According to r2SCAN, Sc5TeSe4 [Immm, no. 71] has an elastic constant (C44) of 24.0 GPa, an elastic constant (C55) of 84.1 GPa and an elastic constant (C66) of 24.4 GPa.